According to PBE0-D3(BJ)//ωB97X-D3(BJ), the gas-phase dissociative electron attachment e⁻ + SiH3(CH2tBu) → SiH2(CH2tBu)⁻ + H (remark: not checked against measurements) has a thermochemical threshold at 0 K of 2.56 eV. According to transition-state theory on ωB97M-V//r2SCAN+rVV10, Hf(NO3)4 adsorbed on a full inhibitor layer of acetic acid (bound by AcOH + NH2* → C2H3O2* + NH3; 4.3 per nm²) on amorphous Si3N4 with 4.3 NH2 and 4.3 NH per nm² (1.16 nm² cell) (remark: not checked against measurements; one patch of a glass that a learned potential made; the slab has a lower form; with estimated vibrations) has an Arrhenius Ea for molecular desorption at 250 °C of 1.30 eV, a log10 of the rate constant for non-dissociative desorption in s⁻¹ at 150 °C of 5.1, a log10 of the rate constant for non-dissociative desorption in s⁻¹ at 250 °C of 8.0 and a log10 of the rate constant for non-dissociative desorption in s⁻¹ at 350 °C of 10.0. At the ωB97M-V//ωB97X-D3(BJ) level, the oxidative addition reaction Pt(CH3)2(CO)2 + SiH4 → PtH(SiH3)(CH3)2(CO)2 in the gas phase shows an Eckart κ(T) for the highest transition state at T = 100 °C of 1, an Eckart κ(T) for the highest transition state at T = 200 °C of 1, an Eckart κ(T) for the highest transition state at T = 300 °C of 1 and an Eckart κ(T) for the highest transition state at T = 400 °C of 1. At the PBEsol at r2SCAN's lattice level, the Ge_Y-N_O complex in C-type Y2O3 (charge +4, C1 symmetry, local vibrational mode: the 2nd highest of 4 found about its light atoms, an asymmetric O-N-O stretch) (remark: its lab check passed, but had no case like this) shows a harmonic vibrational wavenumber of 690 1/cm.